Computed values

| Formula | Theory | Remark | Result |
|---|---|---|---|
| reaction (MeCp)* + O* → cyclo[C(CH2)CHCHCHCH]* + OH* on Ru(0001) | harmonic transition-state theory on r2SCAN+rVV10//rev-vdW-DF2 | the same calculation in rev-vdW-DF2 missed its lab check on barriers | log10 of the forward rate coefficient in s⁻¹ per surface site at 200 °C, for unit coverages of the reactants -0.4; log10 of the forward rate coefficient in s⁻¹ per surface site at 300 °C, for unit coverages of the reactants 1.9; log10 of the forward rate coefficient in s⁻¹ per surface site at 400 °C, for unit coverages of the reactants 3.5; base-10 logarithm of the per-site reverse rate constant in s⁻¹ at 300 °C and unit coverages 3.3 |
| loss of one H atom from adsorbed SiH3N(CH3)2 to the Mo(111) surface, leaving SiH2N(CH3)2* and H* | harmonic transition-state theory on rev-vdW-DF2 | this method missed its lab check on barriers; it probably has a faster way to split | log10(k1/s⁻¹), forward step, T = 200 °C 12.9; log10(k1/s⁻¹), forward step, T = 300 °C 12.9; log10(k1/s⁻¹), forward step, T = 400 °C 12.9; base-10 logarithm of the per-site reverse rate constant in s⁻¹ at 300 °C and unit coverages -0.5; log10 of the reaction probability per gas-surface collision at 300 °C 0.0 |
| the reaction CCHCHCHCHO* + O* → CCHCHCHCO* + OH* on Rh(211) | harmonic transition-state theory on r2SCAN+rVV10//rev-vdW-DF2 | the same calculation in rev-vdW-DF2 missed its lab check on barriers; the slab's lower magnetic state isn't used | log10 of the forward rate coefficient in s⁻¹ per surface site at 200 °C, for unit coverages of the reactants -2.8; log10 of the forward rate coefficient in s⁻¹ per surface site at 300 °C, for unit coverages of the reactants 0.0; log10 of the forward rate coefficient in s⁻¹ per surface site at 400 °C, for unit coverages of the reactants 1.9; base-10 logarithm of the per-site reverse rate constant in s⁻¹ at 300 °C and unit coverages -4.2 |
| the reaction NH3* + O* → NH2* + OH* on Ir(211) | harmonic transition-state theory on r2SCAN+rVV10//rev-vdW-DF2 | the same calculation in rev-vdW-DF2 missed its lab check on barriers; the barrier may be too low, as DFT didn't follow the whole path | log10 of the forward rate coefficient in s⁻¹ per surface site at 200 °C, for unit coverages of the reactants 4.2; log10 of the forward rate coefficient in s⁻¹ per surface site at 300 °C, for unit coverages of the reactants 5.6; log10 of the forward rate coefficient in s⁻¹ per surface site at 400 °C, for unit coverages of the reactants 6.6; base-10 logarithm of the per-site reverse rate constant in s⁻¹ at 300 °C and unit coverages 2.6 |
| the reaction PF2* → PF* + F* on Si-terminated hexagonal MoSi2(10-11) | harmonic transition-state theory on rev-vdW-DF2 | this method missed its lab check on barriers; the surface itself rearranges | log10(k1/s⁻¹), forward step, T = 200 °C 6.1; log10(k1/s⁻¹), forward step, T = 300 °C 7.3; log10(k1/s⁻¹), forward step, T = 400 °C 8.1; base-10 logarithm of the per-site reverse rate constant in s⁻¹ at 300 °C and unit coverages 3.5 |
| the reaction CH2OH* → CH2* + OH* on Si-terminated PtSi(011) (axes b < a < c) | harmonic transition-state theory on rev-vdW-DF2 | this method missed its lab check on barriers | log10(k1/s⁻¹), forward step, T = 200 °C 6.2; log10(k1/s⁻¹), forward step, T = 300 °C 7.3; log10(k1/s⁻¹), forward step, T = 400 °C 8.0; base-10 logarithm of the per-site reverse rate constant in s⁻¹ at 300 °C and unit coverages -2.3 |
| the reaction AlH3* + ScBr3* → AlH3Br* + ScBr2* on Al/Sc-terminated Al3Sc(111) | harmonic transition-state theory on rev-vdW-DF2 | this method missed its lab check on barriers; the saddle is only one stage's, and another may be higher; DFT didn't follow the whole path | log10 of the forward rate coefficient in s⁻¹ per surface site at 200 °C, for unit coverages of the reactants 0.6; log10 of the forward rate coefficient in s⁻¹ per surface site at 300 °C, for unit coverages of the reactants 2.8; log10 of the forward rate coefficient in s⁻¹ per surface site at 400 °C, for unit coverages of the reactants 4.5 |
| the reaction SiH3SiH2SiH2* → SiH2SiH2* + SiH3* on Si-terminated NbSi2(10-12) | harmonic transition-state theory on optB88-vdW//rev-vdW-DF2 | the same calculation in rev-vdW-DF2 missed its lab check on barriers | log10(k1/s⁻¹), forward step, T = 200 °C 8.7; log10(k1/s⁻¹), forward step, T = 300 °C 9.4; log10(k1/s⁻¹), forward step, T = 400 °C 9.9 |